Computed values

Formula, Space group, observed, Functional, Magnetic moment [μB per atom]
FeCo4Al3, P4/mmm, -, r2SCAN meta-GGA, 0.68
AgTeF6, P-31c, -, r2SCAN meta-GGA, 0.00
Cs2RaZn3F12, R-3m, -, r2SCAN meta-GGA, 0.11
NaAgTcCl6, P-31c, -, r2SCAN meta-GGA, 0.00
Gd3Ga2, I4/mcm, -, r2SCAN meta-GGA, 0.00
MgZr5Sn3, P63/mcm, -, r2SCAN meta-GGA, 0.04
Y2Mn3Ge5, Ibam, -, r2SCAN meta-GGA, 0.00
ZrMnGe, P-62m, -, r2SCAN meta-GGA, 0.96
AgMnCr4S8, F-43m, -, r2SCAN meta-GGA, 1.14
Na3Zn2PdO6, C2/m, -, r2SCAN meta-GGA, 0.08
Nb2VW, P4/mmm, -, r2SCAN meta-GGA, 0.00
HfTa2Fe3, P4/mmm, -, r2SCAN meta-GGA, 0.20
BiScIrO6, P-31c, -, r2SCAN meta-GGA, 0.00
LaPd2F8, C2/m, -, r2SCAN meta-GGA, 0.00
MgHfZr4, P21/m, -, r2SCAN meta-GGA, 0.00
Rh2FeGe, I4/mmm, "Rh2FeGe (L21 type, tetragonally distorted, I4/mmm): saturation moment per atom = 0.547 μB (77 K, in 3 kOe field, may be unsaturated)", r2SCAN meta-GGA, 1.03